Computed values

Task: estimate the r2SCAN ΔSCF on r2SCAN+rVV10 geometries result for a surface Ti atom (bonded to H and 8 Si; level with the adsorbate-free surface's top heavy atom) beside intact adsorbed SiH3(NiPr2) on clean C54-TiSi2(001) (θ = 0.64 nm⁻²) (remark: its lab check passed, but had no case like this; the thin slab distorts; the surface is metastable, as it has a lower form; its calibration, in a metal, may not carry over; a bond of the surface opens).
Answer: core-level Ti 2p3/2 binding energy (from the Fermi level, calibrated to one measured line) 453.81 eV

Task: estimate the PBEsol ΔSCF on r2SCAN+rVV10 geometries result for a surface Ti atom (bonded to 5 O, and to S of the adsorbate; 0.8 Å below the adsorbate-free surface's top heavy atom) beside intact adsorbed thiophene on bare, unpassivated (101) surface of the anatase polymorph of TiO2 (θ = 0.86 nm⁻²) (remark: its lab check passed, but had no case like this; its calibration, in a metal, may not carry over; less sure, as electrons probably drifted into a level that the hole pulls down; less sure for a transition metal in a compound).
Answer: core-level Ti 2p3/2 binding energy (from the vacuum level of the adsorbate-free surface, calibrated to one measured line) 462.88 eV

Task: estimate the PBEsol ΔSCF on r2SCAN+rVV10 geometries result for a surface Ti atom (bonded to 5 N, and to Cl of the adsorbate; 0.1 Å below the adsorbate-free surface's top heavy atom) beside the adsorbed product of the step AlMe2Cl → AlMeCl* + Me* on clean TiN(100) (θ = 0.86 nm⁻²) (remark: its lab check passed, but had no case like this; the program warned about the relaxation's electronic state; its calibration, in a metal, may not carry over; the product may have lower forms).
Answer: core-level Ti 2p3/2 binding energy (from the Fermi level, calibrated to one measured line) 454.87 eV